Calculated properties

r²SCAN ΔSCF on r²SCAN+rVV10 geometries run on NH/TiN(111) (1 ML, bulk-continuation N sites), surface Ti atom (bonded to 3 N, and to 2 O of the adsorbate; 0.8 Å above the adsorbate-free surface's top heavy atom) beside intact adsorbed O2, adsorption density 1.08 nm⁻² (remark: its lab check passed, but had no case like this; an idealized termination; its calibration, in a metal, may not carry over; a bond of the surface opens) finished: core-level Ti 2p3/2 binding energy (from the Fermi level, calibrated to one measured line) = 455.67 eV
LAK ΔSCF on r²SCAN geometries run on monoclinic HfO2(001) between Ti3AlC(001) electrodes, Ti atom (bonded to 1 C at 2.13 Å, 4 Al at 2.68 to 3.00 Å and 1 Hf at 3.19 Å; 2.9 Å from the defect's centre; in the electrode's outer plane) at F on O's site (2.7 Å into the monoclinic HfO2(001) from the electrode's outer plane) in a stack (remark: atoms' shifts narrowly missed their lab check; one small model of the interface; atoms move off their sites; the stack's own moments are left out) finished: core-level Ti 2p3/2 binding energy (from the Fermi level, calibrated to one measured line) = 454.31 eV, core-level Ti 2p binding-energy shift (relative to the mean line inside the electrode without the defect) = 0.20 eV
HSE06 ΔSCF on r²SCAN+rVV10 geometries run on β-Si₃N₄(0001) surface with 6.0 NH₂ and 6.0 NH groups per nm², Ti atom (in Cl3H5HfN3Ti; bonded to 2 N and 3 Cl, and to N of the surface) of the adsorbed product of the step Hf-N-H* + TiCl4 → Hf-N-TiCl3* + HCl (earlier: HfCl4 binds at N-H and loses Cl as HCl, then NH3 replaces the grafted group's Cl with NH2, releasing HCl (three times)), adsorption density 0.67 nm⁻² (remark: its lab check passed, but had no case like this; its calibration, in a metal, may not carry over; the product may have lower forms; less sure, as electrons probably drifted into a level that the hole pulls down; less sure for a transition metal in a compound) finished: core-level Ti 2p3/2 binding energy (from the vacuum level of the adsorbate-free surface, calibrated to one measured line) = 460.63 eV
PBEsol ΔSCF on r²SCAN+rVV10 geometries run on bare anatase TiO2(101), surface Ti atom (bonded to 5 O, and to Cl of the adsorbate; 0.8 Å below the adsorbate-free surface's top heavy atom) beside reacted SiH2Cl2 (split into ClH2Si (on O and Ti) and Cl (on Ti)), coverage 0.86 per nm² (remark: its lab check passed, but had no case like this; its calibration, in a metal, may not carry over; other products may be lower; less sure for a transition metal in a compound) finished: core-level Ti 2p3/2 binding energy (from the vacuum level of the adsorbate-free surface, calibrated to one measured line) = 462.88 eV
RPBE ΔSCF on r²SCAN+rVV10 geometries run on (2×2) phase of fcc-site O on Ir(111) at 1/4 ML coverage, Ti atom (bonded to 4 Br, and to O and Ir of the surface) of intact adsorbed TiBr4, adsorption density 0.98 nm⁻² (remark: its lab check passed, but had no case like this; its calibration, in a metal, may not carry over; at best metastable, as a reacted form is lower; a bond of the surface opens; less sure for a transition metal in a compound) finished: core-level Ti 2p3/2 binding energy (from the Fermi level, calibrated to one measured line) = 455.27 eV
RPBE ΔSCF on r²SCAN+rVV10 geometries run on uncovered (0001) face of titanium, surface Ti atom (bonded to 9 Ti, and to O of the adsorbate; level with the adsorbate-free surface's top heavy atom) beside reacted EtOH (split into C2H5O (on Ti) and H (on Ti)), adsorption density 0.84 nm⁻² (remark: its lab check passed, but had no case like this; other products may be lower) finished: core-level Ti 2p3/2 binding energy (from the Fermi level, calibrated to one measured line) = 453.81 eV, core-level Ti 2p3/2 binding-energy shift (relative to the substrate's own line) = 0.07 eV
PBEsol ΔSCF on r²SCAN+rVV10 geometries run on (111)-oriented CoSi₂ with a bare surface ending in the atomic planes Si, Co, Si, Ti atom (bonded to 4 Br, and to Co and 3 Si of the surface) of intact adsorbed TiBr4, adsorption density 0.91 nm⁻² (remark: its lab check passed, but had no case like this; partly dissociated, with a bond stretched by over 18%; its calibration, in a metal, may not carry over; at best metastable, as a reacted form is lower; less sure for a transition metal in a compound) finished: core-level Ti 2p3/2 binding energy (from the Fermi level, calibrated to one measured line) = 454.98 eV